formula & space group & case & theory & effective mass of electrons [m₀] \\
\hline
K2PbBr6 & I4/m & - & DFT (PBEsol) & 0.34 \\
pyrite-type GeN2 & Pa-3 & -3% uniaxial strain along [111] & DFT-LDA & 0.47 \\
Mg7Se6Te & R3m & - & mBEEF & 0.24 \\
Li2MgCdAs2 & P-4m2 & - & DFT (PBEsol) & 0.08 \\